Compound & Space group & System & Method & Remark & Minimum first-shell coordination distance d$_{min}$ of Ge [Å] & Longest Ge bond length in the first coordination shell [Å] \\
\hline
InGeCrF$_6$ & P3 & uniaxial [11-20] strain of +1.5%, laterally clamped & rVV10 & doubtful & 2.026 & 2.036 \\
Ge$_2$SSe$_3$ & Cm & - & r2SCAN+D3(BJ) & - & 2.239 & 2.366 \\
Sn$_2$Ge$_2$Se$_3$Te & Pm & - & r2SCAN+rVV10 & - & 2.557 & 2.791 \\
Ge$_2$STe & Cm & - & GGA-PBEsol & - & 2.491 & 3.124 \\